Calculated properties

## Mg₃CdZn₂O₆ (Pmm2), Cu atom occupying a Zn lattice site (site 1 of 2), 1 in 8
r2SCAN meta-GGA results
substitution energy: 2.56 eV

## 15R-SiC (R3m), Re atom occupying a Si lattice site (site 4 of 5), 1 in 35
OFR2 results
remark: doubtful: it includes the strain energy of another functional's geometry
substitution energy: 4.77 eV

## AgCu4Al3 (Pmma), Pb substituting for Ag, 1 in 4
r2SCAN+SOC results
remark: doubtful: it includes the strain energy of another functional's geometry
substitution energy: 1.81 eV

## Hf₂Zr₂NbN₅ (C2), W atom occupying a Zr lattice site (site 1 of 2), 1 in 6
r2SCAN+SOC results
remark: doubtful: it includes the strain energy of another functional's geometry
substitution energy: 3.83 eV

## NbAs₂ (C2/m), Bi atom occupying an As lattice site (8-fold site), 1 in 24
BEEF-vdW results
remark: doubtful: it includes the strain energy of another functional's geometry
substitution energy: 1.54 eV

## BaRh₂Zn₂ (I4/mmm), La atom occupying a Ba lattice site, 1 in 5
optB88-vdW results
remark: doubtful: it includes the strain energy of another functional's geometry
substitution energy: -1.24 eV

## Y₂Pd₆P₃ (P31m), Hf atom occupying an Y lattice site, 1 in 6
HSE06 hybrid DFT results
remark: doubtful: it includes the strain energy of another functional's geometry
substitution energy: 1.75 eV

## Mg₂Cd₃S₃Se₂ (Cm), P atom occupying a S lattice site (next to 1 Cd and 3 Mg), 1 in 9
r2SCAN meta-GGA results
substitution energy: 3.21 eV

## LaPS (Pnma), Si atom occupying a P lattice site, 1 in 8
DFT (PBEsol) results
remark: doubtful
substitution energy: 1.10 eV

## SrMnCr₂O₈ (P3̄), W atom occupying a Cr lattice site, 1 in 6
r2SCAN+rVV10 results
remark: not the ground state
substitution energy: -1.53 eV

## Ag₂CdSiS₃Se (Cm), Sb atom occupying a Se lattice site, 1 in 4
DFT (PBEsol) results
substitution energy: 1.67 eV

## ScTiCu₄Al₂ (P4/mmm), Hg atom occupying an Al lattice site (14-fold site), 1 in 8
DFT (PBEsol) results
substitution energy: 0.63 eV

## TiCrC2 (P63/mmc), Si substituting for C, 1 in 16
MACE-MPA-0 (machine-learned potential) results
remark: doubtful: it relaxed to a cell whose proportions differ from the given one's by over 8%
substitution energy: 1.41 eV

## Ni₂B (I4/mcm), Ga atom occupying a B lattice site, 1 in 8
SevenNet-l3i5 (machine-learned potential) results
substitution energy: 1.21 eV

## C15 ZrMo₂ (Fd3̄m), Nb atom occupying a Zr lattice site, 1 in 8
DFT (PBEsol) results
substitution energy: 0.67 eV

## Rb4CdZnSn2 (C2/m), In substituting for Zn, 1 in 4
SCAN+rVV10 results
remark: doubtful: it includes the strain energy of another functional's geometry
substitution energy: -0.12 eV

## Sc₃Rh (Pnma), Lu atom occupying a Sc lattice site (12-fold site), 1 in 24
DFT (PBEsol) results
substitution energy: 0.10 eV

## HfSnTe4 (P3m1), Bi substituting for Te (site 3 of 4), 1 in 16
rVV10 results
remark: doubtful: it includes the strain energy of another functional's geometry
substitution energy: 1.55 eV

## CuAu-ordered CuInS₂, Ge atom occupying a S lattice site, 1 in 16
HSE06 hybrid DFT results
remark: doubtful: it includes the strain energy of another functional's geometry
substitution energy: 2.94 eV

## Hf₆Zr₂Mn (P6̄2m), Ti atom occupying a Zr lattice site, 1 in 6
DFT (PBEsol) results
substitution energy: -0.11 eV

## Ca₅Al₄ (C2/m), Sn atom occupying an Al lattice site (next to 1 Al), 1 in 16
PET-MAD-S 1.6 (machine-learned potential) results
substitution energy: -1.45 eV

## ScZrSnC (P6̄m2), P atom occupying a C lattice site, 1 in 8
r2SCAN+D3(BJ) results
substitution energy: -0.50 eV

## rock-salt PbTe (Fm3̄m), vanadium atom occupying a Pb lattice site, 1 in 16
TM results
remark: doubtful: it includes the strain energy of another functional's geometry
substitution energy: 1.12 eV

## Zr₂Ti₃Ir (R3̄m), Ta atom occupying a Zr lattice site, 1 in 8
SG4 results
substitution energy: 0.36 eV

## ReSTe (I4̄m2), Ce atom occupying a Re lattice site, 1 in 8
r2SCAN meta-GGA results
substitution energy: -1.72 eV

## SnGe₄Si₇ (Cm), Al atom occupying a Ge lattice site (site 3 of 4), 1 in 12
DFT (PBEsol) results
remark: doubtful
substitution energy: 0.47 eV

## Ba2CdSe3 (Pnma), In substituting for Cd, 1 in 8
PET-MAD-S 1.6+D3(BJ) (machine-learned potential) results
substitution energy: 0.43 eV

## Mg₂Ir₅GaB₂ (P4/mbm), Au atom occupying an Ir lattice site (4-fold site), 1 in 20
SevenNet-0 (machine-learned potential) results
substitution energy: 0.97 eV

## WC-type ZrTe, Sr atom occupying a Zr lattice site, 1 in 18
PET-OMAD-S (machine-learned potential) results
substitution energy: 0.09 eV

## Sc₃SnN₂ (P6₃/mmc), P atom occupying a N lattice site, 1 in 12
HSE06 hybrid DFT results
substitution energy: 2.08 eV

## Cs2TeO2F4 (C2/m), N substituting for O, 1 in 8
HSE06 hybrid DFT results
substitution energy: 4.87 eV

## moncheite (PtTe₂), Ga atom occupying a Pt lattice site, 1 in 9
HSE06 hybrid DFT results
remark: doubtful: it includes the strain energy of another functional's geometry
substitution energy: 0.96 eV